Calculated properties

A Si atom (in a molecule with no bond to the surface; bonded to 2 H and 2 N) of intact adsorbed SiH2(NHtBu)2 on α-cristobalite SiO2(101) with 4.9 single silanols per nm² (coverage 0.61 per nm²) was studied in PBEsol ΔSCF on r²SCAN+rVV10 geometries (remark: its lab check passed, but had no case like this), where its Si 2p3/2 XPS binding energy referred to the vacuum level of the surface before adsorption and calibrated to a single measured peak equals 106.78 eV and its ΔEB(Si 2p3/2) relative to the substrate line equals -1.63 eV.
Within HSE06, a complex of F with a Si dangling bond (back-bond atoms: Ge, O, Si) near the interface of HfO2/SiO2 on Si0.5Ge0.5(001) held at the in-plane lattice constant of Si (0.6 Å into the Si0.5Ge0.5 from interface 1, the upper (001) face of Si0.5Ge0.5 against SiO2) (remark: one site in one model; shallow levels aren't counted; a lower structure may be missing) is found to have a charge state stable throughout the band gap of Si0.5Ge0.5 of 0.00 e.